Computed values

ZrCrNi₄ (space group F-43m, #216) | r²SCAN (remark: not the ground state) | density of electronic states g(E) within roughly 0.4 eV on either side of the Fermi level: 0.842 states/eV per atom | spin polarization P close to the Fermi level: -9.28 % | largest local magnetic moment (spin contribution): 3.640 μ_B
VNi2Ga (space group Fm-3m) | mBEEF | calculated bandgap: 0.0 eV
Fr₄RbBr₅(010) (space group Immm, #71), thickness t = 3.6 Å | HSE06 | calculated bandgap: 4.9 eV
Zr4AgZn (space group P4/mmm) | PBEsol (remark: without LO-TO splitting) | ω_max(Γ): 203 cm-1
Al₆P₂As₃Sb (space group Pmm2, #25), neutral missing As atom (V_As) (site 2 of 3), 24-atom supercell, referenced to the pure elements | LDA (remark: doubtful: it includes the strain energy of another functional's geometry) | ΔEf: 3.8 eV
CaAl₂B₂O₇ (space group R32, #155), Ga dopant on an Al site (Ga_Al), 1/8 substitution | HSE06 | calculated largest spacing between adjacent energy levels near the Fermi level: 6.411 eV | calculated highest occupied to lowest unoccupied eigenvalue gap: 6.411 eV
RhIr₂Te₆ (space group C2/m, #12), Sb dopant on an Ir site (Sb_Ir), 1/12 substitution | LDA | density of electronic states g(E) within roughly 0.4 eV on either side of the Fermi level: 0.357 states/eV per atom
Heusler DyPd₂Sn | SOGGA | density of electronic states g(E) within roughly 0.2 eV on either side of the Fermi level: 2.398 states/eV per atom | mean Fermi velocity ⟨vF⟩: 1.181 10⁵ m/s | spin polarization P close to the Fermi level: -79.61 % | largest local magnetic moment (spin contribution): 4.697 μ_B [lab value: ordered moment 6.7 μB (L2_1 (Heusler), for Dy)]
Mg3Zr4 (space group P63/m) | mBEEF (remark: doubtful: it includes the strain energy of another functional's geometry) | E_form: 0.0 eV per atom
312 MAX phase Hf₃C₂Sn, Bi dopant on a Sn site (Bi_Sn), 1/6 substitution | SevenNet-l3i5 (machine-learned potential) | ΔE_sub: 0.5 eV
TlHgInCl₆ (space group P312, #149) | r²SCAN (remark: doubtful: two programs disagree under PBEsol) | unit cell dimension c: 6.943 angstrom
SrScSb (space group I4/mmm), Hf substituting for Sc, 1 in 10 | GAM (remark: doubtful: it includes the strain energy of another functional's geometry) | ΔE_sub: 0.9 eV